compound  case  functional  electronic density of states near the Fermi level (within about 0.2 eV) [states/eV per atom]
tantalum(IV) sulfide (TaS2)  nanosheet, 2L, parallel, top-layer S over bottom-layer Ta  LDA  0.703